Calculated properties

Calculations on the Pt–H complex (Pt_Si–H_i) in Si-I (most favourable atomic arrangement for each defect charge) with r2SCAN yield a minimum principal component of the elastic dipole tensor, charge state +1, Fermi level at the valence band maximum (positive for expansion) of -3.4 eV, a middle principal elastic dipole moment at charge +1, Fermi level at VBM (sign convention: positive expands the crystal) of -3.3 eV and a largest principal elastic dipole component, q = +1, Fermi level referenced to and set at the VBM (positive sign for lattice dilation) of 9.2 eV.
Calculations on Mg on Si's site next to Si on N's site in β-Si3N4 (space group P63/m) (in its lowest form at each charge) with DD-r2SCAN (remark: not checked against measurements) yield a minimum principal component of the elastic dipole tensor, charge state +3, Fermi level at the valence band maximum (positive for expansion) of -13.8 eV, a middle principal elastic dipole moment at charge +3, Fermi level at VBM (sign convention: positive expands the crystal) of 1.1 eV and a largest principal elastic dipole component, q = +3, Fermi level referenced to and set at the VBM (positive sign for lattice dilation) of 16.6 eV.
With r2SCAN, we obtain for the Si–vacancy complex (SiIn–VIn) in zincblende InP (space group F-43m) (most favourable atomic arrangement for each defect charge) a minimum principal component of the elastic dipole tensor, charge state -2, Fermi level at the valence band maximum (positive for expansion) of -17.3 eV, a middle principal elastic dipole moment at charge -2, Fermi level at VBM (sign convention: positive expands the crystal) of -16.6 eV and a largest principal elastic dipole component, q = -2, Fermi level referenced to and set at the VBM (positive sign for lattice dilation) of -14.0 eV.
With HSE06, we obtain for Be on Si's site next to P on C's site in 4H-SiC (space group P63mc) (in its lowest form at each charge) (remark: the spin is unsure; not checked against measurements) a minimum principal component of the elastic dipole tensor, charge state +1, Fermi level at the valence band maximum (positive for expansion) of -1.2 eV, a middle principal elastic dipole moment at charge +1, Fermi level at VBM (sign convention: positive expands the crystal) of 13.2 eV and a largest principal elastic dipole component, q = +1, Fermi level referenced to and set at the VBM (positive sign for lattice dilation) of 16.0 eV.
Calculations on Ga on Al's site next to Si on Al's site in θ-Al2O3 (space group C2/m) (in its lowest form at each charge) with DD-r2SCAN (remark: not checked against measurements) yield a minimum principal component of the elastic dipole tensor, charge state +1, Fermi level at the valence band maximum (positive for expansion) of -1.6 eV, a middle principal elastic dipole moment at charge +1, Fermi level at VBM (sign convention: positive expands the crystal) of 0.9 eV and a largest principal elastic dipole component, q = +1, Fermi level referenced to and set at the VBM (positive sign for lattice dilation) of 2.3 eV.
Calculations on the Mg–Si complex (MgGa–SiGa) in zincblende GaP (space group F-43m) (most favourable atomic arrangement for each defect charge) with DD-r2SCAN (remark: not checked against measurements) yield a lowest principal elastic dipole moment at charge 0 (positive sign: defect expands the lattice) of 1.4 eV, a P2 (q = 0), elastic dipole tensor eigenvalue with P1 ≤ P2 ≤ P3 (positive for expansion) of 1.8 eV and a maximum eigenvalue of the elastic dipole tensor Pij for q = 0 (positive = expansive) of 2.4 eV.
With DD-r2SCAN, we obtain for the Mg–Ti complex (MgHf–TiHf) in HfO2 (hafnium oxide) (space group Pca21) (most favourable atomic arrangement for each defect charge) (remark: not checked against measurements) a minimum principal component of the elastic dipole tensor, charge state -2, Fermi level at the valence band maximum (positive for expansion) of -4.7 eV, a middle principal elastic dipole moment at charge -2, Fermi level at VBM (sign convention: positive expands the crystal) of -0.9 eV and a largest principal elastic dipole component, q = -2, Fermi level referenced to and set at the VBM (positive sign for lattice dilation) of 0.4 eV.
Calculations on Ir substituting for Zn (IrZn) in wurtzite ZnO (space group P63mc) (most favourable atomic arrangement for each defect charge) with r2SCAN (remark: not checked against measurements) yield a minimum principal component of the elastic dipole tensor, charge state +1, Fermi level at the valence band maximum (positive for expansion) of 4.4 eV, a middle principal elastic dipole moment at charge +1, Fermi level at VBM (sign convention: positive expands the crystal) of 8.5 eV and a largest principal elastic dipole component, q = +1, Fermi level referenced to and set at the VBM (positive sign for lattice dilation) of 13.2 eV.
Calculations on Te on As's site in CuAu-I ordered InGaAs2 (space group P-4m2) (an ordered alloy, in its lowest form at each charge) with r2SCAN (remark: not checked against measurements) yield a minimum principal component of the elastic dipole tensor, charge state +1, Fermi level at the valence band maximum (positive for expansion) of 4.4 eV, a middle principal elastic dipole moment at charge +1, Fermi level at VBM (sign convention: positive expands the crystal) of 6.1 eV and a largest principal elastic dipole component, q = +1, Fermi level referenced to and set at the VBM (positive sign for lattice dilation) of 7.8 eV.
Calculations on the Hf–H complex (Hf_Y–H_i) in cubic Y2O3 (space group Ia-3) (most favourable atomic arrangement for each defect charge) with HSE06 (remark: not checked against measurements) yield a lowest principal elastic dipole moment at charge 0 (positive sign: defect expands the lattice) of -6.6 eV, a P2 (q = 0), elastic dipole tensor eigenvalue with P1 ≤ P2 ≤ P3 (positive for expansion) of -4.6 eV and a maximum eigenvalue of the elastic dipole tensor Pij for q = 0 (positive = expansive) of -2.2 eV.
With r2SCAN, we obtain for the Y–O complex (Y_La–O_i) in hexagonal La2O3 (most favourable atomic arrangement for each defect charge) (remark: not checked against measurements) a minimum principal component of the elastic dipole tensor, charge state -2, Fermi level at the valence band maximum (positive for expansion) of 10.1 eV, a middle principal elastic dipole moment at charge -2, Fermi level at VBM (sign convention: positive expands the crystal) of 12.5 eV and a largest principal elastic dipole component, q = -2, Fermi level referenced to and set at the VBM (positive sign for lattice dilation) of 16.2 eV.
With DD-r2SCAN, we obtain for the Be–Be complex (BeC–BeC) in diamond (C) (most favourable atomic arrangement for each defect charge) a minimum principal component of the elastic dipole tensor, charge state -2, Fermi level at the valence band maximum (positive for expansion) of 5.4 eV, a middle principal elastic dipole moment at charge -2, Fermi level at VBM (sign convention: positive expands the crystal) of 30.9 eV and a largest principal elastic dipole component, q = -2, Fermi level referenced to and set at the VBM (positive sign for lattice dilation) of 30.9 eV.